DFT results

PtGeSi (Imm2) / r2SCAN / ρ 10.09 g/cm3 / mean nearest-neighbour (NN) spacing 2.609 Å / a-axis lattice constant 2.752 Å / unit-cell edge length b 3.191 Å / lattice parameter c 11.09 Å / average Pt-site bond length (14 nearest neighbors) 2.951 Å